Fe2CoB2 (P4/mbm), (101) surface, 7.6 Å film by HSE06 (remark: doubtful) => electron work function 4.3 eV
Ca2SrZn3(110) surface (#123), 10.4 Å thin film by HSE06 (remark: doubtful: it includes the strain energy of another functional's geometry) => specific surface energy 0.6 J m-2
AgF4Pd(100) surface (#12), 10.7 Å thin film by SOGGA (remark: doubtful: it includes the strain energy of another functional's geometry) => specific surface energy 0.2 J m-2
FeGa3Ge2La3(10-10) surface (#189), 18.5 Å thin film by r2SCAN+rVV10 => density of electronic states g(E) within roughly 0.2 eV on either side of the Fermi level 0.325 states/eV per atom
MoNb10(001) surface (#12), 18.5 Å thin film by HSE06 => theoretical E_g 0.0 eV
Heusler-type Mn3Si, neutral Si vacancy, 32-atom host supercell, Mn-rich regime by LAK (remark: doubtful: it includes the strain energy of another functional's geometry) => formation energy 2.7 eV
TaSn2S2Se4 (P3m1), neutral Se-on-S antisite (next to 3 Sn), 36-atom cell by LDA => density of electronic states g(E) within roughly 0.4 eV on either side of the Fermi level 0.273 states/eV per atom
GaIn3N4 (#166) by HSE06 => theoretical E_g 1.3 eV
α-ThSi2-type Ge2La by HSE06 => density of electronic states g(E) within roughly 0.4 eV on either side of the Fermi level 0.351 states/eV per atom
SnGe2N4 (I-42d), In substituting for Sn, 1 in 4 by PBEsol => theoretical widest band gap in the vicinity of the Fermi level 0.940 eV, theoretical E_gap (HOMO-LUMO) 0.000 eV
AuLi5O4 (#12), P dopant on an O site, 1 out of 16 by optB88-vdW => total spin magnetic moment of the cell 1 μB, highest spin moment of any atom 0.594 μB
NaO7P2Y (#4), Zn dopant on a Na site, 1 out of 4 by DD-r2SCANH => theoretical widest band gap in the vicinity of the Fermi level 4.194 eV, theoretical E_gap (HOMO-LUMO) 3.921 eV, total spin magnetic moment of the cell 1 μB, highest spin moment of any atom 0.314 μB
BiCuSeTe, neutral Se-on-Cu antisite in a sheet, 32-atom host supercell by HSE06 (remark: doubtful) => electron work function 4.7 eV
Ca2CuPd2, thin film exposing the (100) face, about 7 Å thick, orientation given in the ordered crystal's axes, with strontium in place of the outermost calcium by r2SCAN => density of electronic states g(E) within roughly 0.2 eV on either side of the Fermi level 0.366 states/eV per atom
CaGeO3 perovskite (#62), S dopant on an O site (4-fold site), 1 out of 24 by r2SCAN+D3(BJ)-ATM => energy of substitution 4.8 eV
Al2Cu3Ti(10-10) surface (#194), 10.6 Å thin film by r2SCAN => theoretical E_g 0.0 eV
RuTi2(010) surface (#63), 6.6 Å thin film by vdW-DF-cx (remark: doubtful: it includes the strain energy of another functional's geometry) => specific surface energy 2.8 J m-2
Pb8S5Se3 (#10) by HSE06 => theoretical widest band gap in the vicinity of the Fermi level 0.813 eV, theoretical E_gap (HOMO-LUMO) 0.813 eV
ε-Ti2N (P42/mnm), In substituting for Ti, 1 in 16 by PET-MAD-S 1.6 (machine-learned potential) => energy of substitution 3.5 eV
Ag2InSr5 (#69), Ba dopant on a Sr site (9-fold site), 1 out of 20 by r2SCAN => energy of substitution 0.1 eV
BiSb3Se4Te2, As substituting for Te (next to 1 Bi and 5 Sb) in a sheet, 1 in 4 by HSE06 (remark: doubtful) => electron work function 5.9 eV
BaCrCuTe3 (#11), neutral Te self-interstitial, 24-atom host supercell by PBEsol => theoretical E_gap (HOMO-LUMO) 0.123 eV
B3Ga2N5 (#8) by HSE06 => theoretical widest band gap in the vicinity of the Fermi level 4.239 eV, theoretical E_gap (HOMO-LUMO) 4.239 eV
Fe8Pt7Sb (#139), intermediate pair configuration by PBEsol+DMFT => max. long-lived d moment (PM state) 2.661 μB, highest instantaneous on-site magnetic moment of the d electrons 2.857 μB
CoRuSi2Ta2 (#166), neutral Si vacancy, 24-atom host supercell, chemical potentials taken from the elemental phases by r2SCAN+SOC (remark: doubtful: it includes the strain energy of another functional's geometry) => formation energy 1.9 eV
Au7Pd3 (#12), neutral Pd vacancy (next to 10 Au and 2 Pd), 30-atom host supercell by PBEsol => density of electronic states g(E) within roughly 0.4 eV on either side of the Fermi level 0.395 states/eV per atom
P2Rh3 (#21) by HISS => density of electronic states g(E) within roughly 0.4 eV on either side of the Fermi level 0.302 states/eV per atom
SiO2 (C2/m) by r2SCAN => average nearest-neighbor distance around Si (CN = 6) 1.781 Å
Ge3La2Rh4Zn (#21), Sn dopant on a Ge site (4-fold site), 1 out of 9 by HSE06 => density of electronic states g(E) within roughly 0.4 eV on either side of the Fermi level 0.463 states/eV per atom
Ag2GeK2S4(001) surface (#70), 20.7 Å thin film by HSE06 => specific surface energy 0.2 J m-2
Br2GeIRb (#11) by PBEsol => lattice parameter a 6.246 Å, length of lattice vector b 7.501 Å, c lattice constant 7.970 Å
PdS8Ti4 (#12), neutral Pd self-interstitial, 26-atom host supercell, chemical potentials taken from the elemental phases by PET-OMat-S (machine-learned potential) => formation energy 0.0 eV